Computed values

hybrid DFT (HSE06) predicts that Rh2CoScC [#123] has a calculated band gap of 0.00 eV.
r2SCAN + SOC predicts that C10H20Cl2N4Pd [#14] has a valence spin splitting of 0.00 meV, a valence spin splitting coefficient α of 0.00 eV Å, a conduction spin splitting of 0.00 meV and a conduction spin splitting coefficient α of 0.00 eV Å.
hybrid DFT (HSE06) gives Zr3Np2CeN6 [#12] a calculated band gap of 0.00 eV.
DFT (r2SCAN) gives SnY3N [#221] a states at the Fermi level of 0.54 per eV per atom.
DFT (r2SCAN) predicts that Mn2RhS4 [Imma] has a mean Bader basin volume (Mn) of 12.0 Å³, a mean Bader basin volume (Rh) of 14.0 Å³ and a mean Bader basin volume (S) of 22.5 Å³.
DFT (r2SCAN) predicts that Ru2Ba2P2N [#12] has a nearest neighbours (Ru–N) of 1.91 Å, a nearest neighbours (Ru–P) of 2.32 Å and a nearest neighbours (Ba–N) of 2.89 Å.
DFT (r2SCAN) predicts that Al2Cu4MnSc [#123] has a states at the Fermi level of 0.31 per eV per atom.
DFT (r2SCAN) predicts that TlCu2Te2 [I4/mmm] has a resistivity times mean free path along worst axis of 97.4 ×10⁻¹⁶ Ω m².
r2SCAN+U predicts that V2MgO4 [#2] has a shear modulus of 85.1 GPa, a Young's modulus of 214 GPa, a Poisson ratio of 0.26, a density of 4.29 g/cm³, a hydrostatic bulk modulus of 146 GPa and a universal anisotropy index of 0.33. In the lab, V2MgO4 (spinel, Fd-3m) shows a density of 4.246 g/cm³ (X-ray density).
r2SCAN+U+rVV10 shifted to the HSE06 gap predicts that VSnCl6 [#163] has a refractive index at long wavelengths of 1.98, an electronic permittivity of 3.90, a refractive index at 589 nm of 2.46, a birefringence at long wavelengths of 0.188, a birefringence at 589 nm of 0.817 and an onset of direct absorption at 1 per μm of 2.08 eV.
r2SCAN+rVV10 gives KNpTeSe [R3m] a formation energy of -1.59 eV per atom.
DFT (r2SCAN) gives Sn6Nb6La [#71] a resistivity times mean free path along worst axis of 40.2 ×10⁻¹⁶ Ω m².
DFT (r2SCAN) predicts that Cu2MgLa [#59] has a volume of 20.8 Å³ per atom.
r2SCAN+rVV10 predicts that NbFeRbTe3 [#11] has a site moments (Fe) of 2.96 μB and a site moments (Nb) of -0.71 μB.
r2SCAN+U+rVV10 predicts that CoZnCs6O5 [#8] has an electron effective mass of 0.43 electron masses.
r2SCAN+rVV10 gives C19H12N2O2S [#2] a distance to the next valence band of 0.04 eV.
DFT (r2SCAN) gives PaBeKS4 [#11] an energy above hull of 43 meV/atom, a cohesive energy of 4.87 eV/atom, a density of 4.21 g/cm³ and a formation energy with spin-orbit coupling of -1.612 eV/atom.
DFT (r2SCAN) gives Hf2ON2 [#1] a calculated least direct gap of 2.47 eV and a calculated band gap with spin-orbit coupling of 2.28 eV.
DFT (r2SCAN) gives Al7Co6Pr7 [#127] (remark: 4f moments left out) a log moment slope with log volume of 4.11 and a hydrostatic bulk modulus of 68.9 GPa.
DFT (r2SCAN) predicts that CoZn6 [Cmmm] has an electrons per atom (filled shells, Co 3d) of 8.2, a band centre from the Fermi level (filled shells, Co 3d) of -1.82 eV, an electrons per atom (filled shells, Zn 3d) of 10 and a band centre from the Fermi level (filled shells, Zn 3d) of -7.65 eV.
DFT (r2SCAN) gives UCoGe [Pnma] an electrons per atom (filled shells, Ge 4s) of 1.2, a band centre from the Fermi level (filled shells, Ge 4s) of -8.84 eV, an electrons per atom (filled shells, Ge 4p) of 2.8 and a band centre from the Fermi level (filled shells, Ge 4p) of -2.81 eV.
DFT (r2SCAN) gives BaSr3Pb2 [Pmc21] an electron density of states mass of 0.16 m_e, an effective density of conduction states at 300 K of 1.7e+18 per cm³, a distance to the next conduction band of 0.30 eV, a hole mass of 0.45 m_e, a hole density of states mass of 0.99 m_e and an effective density of valence states at 300 K of 2.5e+19 per cm³.
DFT (r2SCAN) gives PtIn7GeO8 [F-43m] a states at the Fermi level of 0.19 per eV per atom.
DFT (r2SCAN) predicts that Ir2MgPa2 [#127] has a permittivity at 633 nm (ε1) of 2.3 and a permittivity at 633 nm (ε2) of 24.
r2SCAN shifted to the HSE06 gap predicts that ZnNdAsO [#129] (remark: 4f levels left out) has a calculated onset above band gap of 1.22 eV, an onset of direct absorption at 10 per μm of 3.24 eV, a direct absorption at 589 nm of 0.050 per μm and an efficiency of an ideal solar cell 0.5 μm thick by direct absorption of 4.6 %.
DFT (r2SCAN) gives Zn4Au3PdLa2 [#115] a states at the Fermi level of 0.62 per eV per atom.
DFT (r2SCAN) gives CuRu3Hf4 [#47] a states at Fermi level with spin-orbit coupling of 0.45 per eV per atom and a cohesive energy with spin-orbit coupling of 6.45 eV/atom.
hybrid DFT (HSE06) predicts that IrY6O12 [#148] has a calculated least direct gap of 2.22 eV.
DFT (r2SCAN) gives Al3VHf2 [#194] a mean interband ε2 from 800 to 2500 nm of 37.
hybrid DFT (HSE06) gives Sc2ErTl3Se6 [#12] (remark: 4f levels left out) a calculated band gap of 1.22 eV.
DFT (r2SCAN) gives SnPd14Te [#123] an electrons per atom (filled shells, Te 5s) of 1.7, a band centre from the Fermi level (filled shells, Te 5s) of -12.62 eV, an electrons per atom (filled shells, Te 5p) of 3.7 and a band centre from the Fermi level (filled shells, Te 5p) of -5.63 eV.
DFT (r2SCAN) gives Al4IrCo2 [#166] a mean Bader basin volume (Co) of 21.1 Å³, a mean Bader basin volume (Ir) of 26.1 Å³ and a mean Bader basin volume (Al) of 6.4 Å³.